Q: What does rev-vdW-DF2 give for a 2D form of alpha-tin selenide (2L)?
A: The cleavage energy is 0.5 J/m².

Task: estimate the r2SCAN+D3(BJ) result for a sheet of SbVS4 (P2/m) (1 layer).
Answer: cleavage energy 0.3 J/m²

Task: estimate the rev-vdW-DF2 result for a 2D form of ZrTl4Se4 (C2/m) (2L).
Answer: cleavage energy 0.4 J/m²

Q: What does rVV10 give for a 2D form of germanium selenide (R-3m) (4L)?
A: The cleavage energy is 0.4 J/m².

Q: What does rVV10 give for a 2D form of V2S (P4/nmm) (1 ML)?
A: The cleavage energy is 0.6 J/m².

Q: What does r2SCAN+rVV10 give for a 2D form of sodium tin bromide (Cmc21) (2L)?
A: The cleavage energy is 0.2 J/m².

Task: estimate the rVV10 result for a 2D form of MoTaS2Se2 (Pmc21) (2L).
Answer: cleavage energy 0.5 J/m²

Q: What does r2SCAN+rVV10 give for a sheet of Al2Se3 (P3m1) (2 layers)?
A: The cleavage energy is 0.5 J/m².

Q: What does r2SCAN+D3(BJ) give for a sheet of TiSn4S8Se2 (C2/m) (1 layer)?
A: The cleavage energy is 0.3 J/m².

Q: What does r2SCAN+D3(BJ) give for a sheet of TaTe2 (R3m) (2 layers)?
A: The cleavage energy is 0.5 J/m².

Task: estimate the r2SCAN+D3(BJ) result for a 2D form of TeSe2 (C2) (2L).
Answer: cleavage energy 0.4 J/m²

Task: estimate the HSE06+D3 result for a 2D form of Sn2CaO3 (Pnma) (1 ML).
Answer: cleavage energy 0.3 J/m²